First-principles data

Crystal & Symmetry & Case & Method & Remark & Result \\
\hline
polar o-phase of HfO$_{2}$ (Pca2₁) & - & in-plane lattice fixed to the polar phase's (111) plane at 0% biaxial strain, most stable orientation of this phase & r2SCAN+rVV10 & - & mean Bader net atomic charge on hafnium 2.73 e; mean Bader net atomic charge on oxygen -1.37 e \\
gaseous TaCl5(thf)⁻ & - & doublet, anion of: pentachloro(tetrahydrofuran)tantalum & ωB97X-D3(BJ) & - & ZPE 3.425 eV \\
vapor-phase conversion of BBr$_{3}$ and SiH$_{3}$ into BBr$_{2}$ and SiH$_{3}$Br by an abstraction mechanism & - & - & transition-state theory with Eckart tunneling on r2SCAN-D4//ωB97X-D3(BJ) & - & log₁₀[k$_{∞}$(100 °C)/(cm³ molec⁻¹ s⁻¹)] -16.1; log₁₀[k$_{∞}$(200 °C)/(cm³ molec⁻¹ s⁻¹)] -15.6; log₁₀[k$_{∞}$(300 °C)/(cm³ molec⁻¹ s⁻¹)] -15.2; log₁₀[k$_{∞}$(400 °C)/(cm³ molec⁻¹ s⁻¹)] -14.9 \\
Cl-covered Si$_{0.5}$Ge$_{0.5}$(100) surface (2×1, 1 Cl on each dimer atom) & - & etch step (*GeCl)(*Si)2SiCl + HCl(g) → (*Si)2SiCl2 + *GeHCl (HCl breaking the Si-Ge dimer bond), initial d(Si–Cl) = 2.05 Å, d(Si–Si) = 2.34 and 2.36 Å, d(Si–Ge) = 2.47 Å at the reacting Si, 2.47 Å bond cleaved, 1.22 nm² supercell & transition-state theory on r2SCAN+rVV10 & this method missed its lab check on barriers; one random arrangement of the alloy & log₁₀ of the barrier-crossing rate (s⁻¹ per free site) from the gas phase at 25 °C and 1 Torr -22.1; log₁₀ of the barrier-crossing rate (s⁻¹ per free site) from the gas phase at 250 °C and 1 Torr -11.3; log₁₀ of the barrier-crossing rate (s⁻¹ per free site) from the gas phase at 600 °C and 1 Torr -5.5; common logarithm of the rate coefficient in s⁻¹ for crossing the barrier from the adsorbed state at 25 °C -15.5; common logarithm of the rate coefficient in s⁻¹ for crossing the barrier from the adsorbed state at 250 °C -3.8 \\
the second intermediate in the aqueous cleavage of the Ge-Si bond of GeH(SiH3)F-SiH3 (a cluster model of SiGe) by OH⁻ & - & 3 further explicit waters, etchant at 1 mol/L, associative path; at this point: with the bond broken and a new group on the center & ωB97M-V/SMD//B3LYP-D4 & - & intrinsic atomic orbital partial charge on the central germanium atom 1.06 e; q$_{IAO}$(leaving Si) -0.28 e \\
amorphous SiO2 with 4.1 Si-CH3 per nm² & - & Ga atom (in C2H6Ga; bonded to 2 C, and to O of the surface) of reacted GaMe3 (split into C2H6Ga (on O) and CH3 (on Si)), coverage 0.69 per nm² & PBEsol ΔSCF on r2SCAN+rVV10 geometries & not checked against measurements; one small patch, and a learned potential made the glass; other products may be lower & ΔE$_{B}$(Ga 2p3/2) with Ga bonded to 3 C in gas-phase GaMe3 as zero -0.09 eV \\
acac adsorbed on Ir(111) & - & acac: acetylacetonate & rev-vdW-DF2 & this method missed its lab check & formation energy relative to CH$_{4}$(g), H$_{2}$O(g) and H$_{2}$(g) 4.19 eV \\
bromine-doped 2H-MoSe$_{2}$ (P63/mmc) at a doping concentration of 2.0×10²¹ cm⁻³ (6.25% of Se sites) & - & bulk layered material, ordered neutral dopants, lattice constants fixed at pristine r2SCAN+rVV10 values, SOC neglected & TASK on r2SCAN+rVV10 geometries & not checked against measurements; its carriers are neither clearly free nor bound & calculated center of gravity of the majority-spin in-gap impurity band relative to the valence-band maximum 1.01 eV; calculated in-gap impurity band minimum above the VBM (majority spin) 0.65 eV; calculated energy from the top of the valence band to the top of the majority-spin impurity band within the bandgap 1.41 eV; proportion of majority-spin in-gap impurity band states occupied by electrons 82 %; degree of localisation on Br of the majority-spin impurity band in the gap 7 %; contribution of the atoms neighboring Br to the majority-spin in-gap impurity band 79 % \\
Si(111) with every top Si atom bearing a single Cl & - & etch step (*Si)3SiCl + Cl2(g) → (*Si)2SiCl2 + *SiCl (Cl2 breaking the Si-Si back bond), surface unit cell of 1.15 nm² & r2SCAN+rVV10 & - & zero-point vibrational energy correction to the adsorption energy before reaction 0.01 eV \\
corundum (Al$_{2}$O$_{3}$) & - & point defect Se$_{\mathrm{O}}$, spin magnetic moments of 0 and 1 μB in charge states +2 and +1, respectively & hybrid DFT (HSE06) & one charge is never the lowest (negative U) & mass-weighted structural difference ΔQ = (Σ m$_{i}$ ΔR_i²)^½ between charge states +2 and +1 7.62 amu^½ Å; largest single-atom relaxation between charge states +2 and +1 0.80 Å \\
an adlayer of CH2CHCH2 on Ru(0001) & - & 1.02 nm² cell & optB88-vdW//rev-vdW-DF2 & - & ΔE$_{f}$ per adsorbate at 1.0 nm^-2 vs. CH$_{4}$(g) and H$_{2}$(g), mean 1.77 eV; ΔE$_{f}$ per adsorbate at 2.0 nm^-2 vs. CH$_{4}$(g) and H$_{2}$(g), mean 1.77 eV; ΔE$_{f}$ per adsorbate at 2.9 nm^-2 vs. CH$_{4}$(g) and H$_{2}$(g), mean 1.80 eV; ΔE$_{f}$ per adsorbate at 3.9 nm^-2 vs. CH$_{4}$(g) and H$_{2}$(g), mean 1.85 eV; ΔE$_{f}$ per adsorbate at 4.9 nm^-2 vs. CH$_{4}$(g) and H$_{2}$(g), mean 2.24 eV; ΔE$_{f}$ per adsorbate at 5.9 nm^-2 vs. CH$_{4}$(g) and H$_{2}$(g), mean 2.61 eV \\
reaction Mo((CH3)3CN)2(C2H4)Cl* → Mo((CH3)3CN)2Cl* + C2H4* on Mo(110) & - & - & rev-vdW-DF2 & this method puts whole depositions too far uphill & surface reaction energy ΔE, each adsorbate in its own cell -0.26 eV \\
amorphous InGaO_x (In/Ga = 1/2) & - & Ga atom (bonded to 5 O; 3.70 Å from the defect) at an O vacancy holding one H (charge +1; as H on metal; the missing O was bonded to 2 In and 1 Ga; nearest metals Ga at 1.9 Å, In at 2.2 Å, In at 2.4 Å, Ga at 3.0 Å and Ga at 3.4 Å) & DFT (r2SCAN) & such values missed their lab check; a learned potential made the glass & C_Q(⁷¹Ga) 25.7 MHz; η (EFG) 0.06 \\
a-AlN & - & reaction Al-N + NH3 → Al-NH2 + H-N of one molecule with one Al-N bond, lowest located in a site search for this bond type & PBE0-D3(BJ) on r2SCAN+rVV10 geometries & the same calculation in r2SCAN+rVV10 missed its lab check on reaction energies; a learned potential made the glass; the search is unsure in glasses with a metal; the attacked bond doesn't fully break; includes a lasting rearrangement of the glass & net reaction energy E$_{rxn}$ (reference: molecule in vacuum and empty glass matrix, negative values favorable) -1.07 eV \\
amorphous Ta2O5 substrate (OH coverage 4.7 nm⁻²) on which Mo(CO)6 has reacted to give surface-bound Mo(CO)5 and free CO & - & H2 adsorbed, slab cell with a surface area of 1.27 nm² & r2SCAN+rVV10 & not checked against measurements; one patch of a glass that a learned potential made; the slab has a lower form & molecular adsorption energy (negative if bound) -0.12 eV \\
amorphous indium gallium zinc oxide with an atomic ratio of In:Ga:Zn = 3:1:1 & - & Zn atom (bonded to 4 O; to 5 O without the defect; 2.22 Å from the defect) at an O vacancy holding one H (charge +1; as H on metal; the missing O was bonded to 1 In and 3 Zn; nearest metals In at 2.0 Å, Zn at 2.1 Å, Zn at 2.2 Å, Zn at 2.7 Å and Zn at 3.2 Å) & DFT (r2SCAN) & not checked against measurements; a learned potential made the glass; without the cell's charged background, about 0.2 eV higher per unit of positive charge; with the core hole its sign may differ & Zn 1s XPS binding energy shift (initial-state approximation) referenced to the mean of all Zn sites in the defect-free film 0.50 eV; initial-state contribution to the Zn 1s binding energy shift, referenced to the same atom with no defect present 0.46 eV \\
a free-standing (001) film of 6 cation layers cut from polar orthorhombic (Pca21) Hf0.5Zr0.5O2 & - & polar axis c, Hf and Zr in alternate planes, at +1.5% biaxial strain, bare, faces named by its polarization as cut & HSE06 on r2SCAN+rVV10 geometries & not checked against measurements & energy of the equally strained parent crystal relative to the unstrained bulk monoclinic (P21/c) phase 89.2 meV per cation \\
SiBr$_{2}$N(CH$_{3}$)$_{2}$/TiSi(210) (Si termination, lattice parameters b < c < a) & - & - & rev-vdW-DF2 & this method missed its lab check; some starts fell apart, so it may be short-lived & formation energy referenced to gas-phase CH$_{4}$, NH$_{3}$, SiH$_{4}$, HBr and H$_{2}$ -2.09 eV \\
Cu (111), bare & - & reaction Hf(OiPr)4 → C12H27HfO4* + H* (by C-H scission; Hf(OiPr)4 = tetraisopropoxohafnium) at a full inhibitor layer of aniline (bound by aniline → C6H6N* + ½ H2; 5.4 per nm²), surface cell area 1.48 nm², p = 10 Pa & transition-state theory on r2SCAN+rVV10 & not checked against measurements; a higher saddle may lie on the way; a surface atom is drawn up, over an unknown barrier; an unconfirmed saddle; assumes that the H is carried off; the inhibitors move aside, over an unknown barrier; with estimated vibrations & log10 of the net turnover frequency in s⁻¹ at 150 °C, neglecting competing reactions -26.8; log10 of the net turnover frequency in s⁻¹ at 250 °C, neglecting competing reactions -22.4; log10 of the net turnover frequency in s⁻¹ at 350 °C, neglecting competing reactions -19.5 \\
gaseous SbI3⁻ & - & doublet, anion of: antimony triiodide & ωB97X-D3(BJ) & - & shortest centre–ligand Sb–I bond distance 2.690 Å; longest Sb(center)–I(ligand) distance 2.920 Å; smallest I–Sb–I valence angle 92 degrees; widest angle at antimony between two Sb–I bonds 171 degrees \\
amorphous InGaZnO4 & - & O atom (bonded to 1 In and 2 Ga; 2.93 Å from the defect) at an O vacancy holding two H (charge +2; as one H on metal and a hydroxyl; the missing O was bonded to 3 In; nearest metals In at 2.0 Å, In at 2.1 Å, In at 2.3 Å, Zn at 3.1 Å and In at 3.2 Å) & HSE06 on r2SCAN geometries & such values missed their lab check; a learned potential made the glass & oxygen-17 quadrupolar coupling C_Q 5.98 MHz \\
amorphous In-Ga oxide (In:Ga = 3:1) & - & O atom (neighbours Ga at 1.84 Å (which has 4 O), In at 2.09 Å (6 O), In at 2.13 Å (5 O); 2.52 Å from the defect) at an O vacancy holding one H (charge +1; as H on metal; the missing O was bonded to 1 In and 2 Ga; nearest metals Ga at 1.7 Å, In at 2.2 Å, Ga at 2.4 Å, Ga at 2.7 Å and Ga at 3.5 Å) & HSE06 ΔSCF on r2SCAN geometries & not checked against measurements; a learned potential made the glass; without the cell's charged background, about 0.2 eV higher per unit of positive charge & O 1s core-level binding energy shift relative to the O average in the defect-free film -0.53 eV \\
Rh2B & Pnma & r2SCAN structure, axes b < a < c & r2SCAN with spin–orbit coupling + Boltzmann transport with a constant mean free path & the same calculation in r2SCAN missed its lab check; a component's sign depends on the scattering that is assumed & ordinary Hall coefficient for B ∥ a and ω$_{cτ}$ ≪ 1 at 295 K (R$_{H}$ < 0 for electrons) 0.394 ×10⁻¹⁰ m³/C; weak-field ordinary Hall coefficient at 295 K with the magnetic field along the b axis -3.00 ×10⁻¹⁰ m³/C; ordinary part of the weak-field Hall coefficient at 295 K for H//c (R$_{H}$ < 0 if electron-like) 0.475 ×10⁻¹⁰ m³/C; low-field ordinary Hall constant at 295 K, averaged over field directions (positive if hole-like) -0.710 ×10⁻¹⁰ m³/C \\
amorphous indium gallium zinc oxide with an atomic ratio of In:Ga:Zn = 1:1:2 & - & Zn atom (neighbours O at 1.93, 1.95, 1.95 and 2.12 Å; H at 1.96 Å; nearest metal Zn at 2.98 Å; 1.96 Å from the defect) at interstitial H (charge 0; as H on metal; nearest metals Zn at 1.7 Å, Zn at 2.0 Å, Ga at 2.6 Å, Ga at 3.3 Å and In at 3.3 Å) & LAK on r2SCAN geometries & a learned potential made the glass; the structure isn't a minimum in HSE06; this form is never the stable one in HSE06 & s-like net spin within the atom's PAW radius -0.009 electrons; on-site p spin magnetisation within the PAW radius -0.007 electrons; d-orbital spin population in the atom's PAW sphere 0.041 electrons \\